According to DD-r2SCANH, MgF₂ (space group #205) (at 8 GPa) has a computed energy gap of 13.8 eV. When MgF2 (P42/mnm) at ambient pressure is measured, the band gap is 12.2 eV. At the HSE06 hybrid DFT level, WRu₃AlGa (space group #139) shows a computed energy gap of 0.0 eV. At the DSH level, BTaO₄ (space group #141) shows a computed energy gap of 6.0 eV. According to HISS, SnSi3 (space group Pmm2) has a computed energy gap of 0.4 eV. At the HSE06 hybrid DFT level, cubic spinel Zn₂SiO₄ shows a computed energy gap of 4.5 eV. When Zn2SiO4 (willemite, R-3) is measured, the band gap is 5.4 eV. According to HSE06 hybrid DFT, ordered Mg₀.₂Zn₀.₈S₀.₆Te₀.₄ (space group #160) has a computed energy gap of 1.3 eV. According to HSE06 hybrid DFT, Ta₅NbN₆ (space group #174) has a computed energy gap of 0.0 eV. According to MS2, AgCuIn₂Te₄ (space group #82) (at 4 GPa) has a computed energy gap of 0.5 eV.